DFT results

When an In atom (bonded to 5 O; to 6 O without the defect; 2.96 Å from the defect) at interstitial H (charge +1; as a hydroxyl; nearest metals Ga at 2.5 Å, Ga at 2.5 Å, In at 2.7 Å, In at 2.7 Å and In at 3.0 Å) in a-InGaZnO₄ obtained at a quenching rate of 3 K ps⁻¹ is calculated with HSE06 on r2SCAN geometries (remark: such values missed their lab check, which had only other elements; a learned potential made the glass), the quadrupole coupling C_Q of ¹¹⁵In is -323 MHz.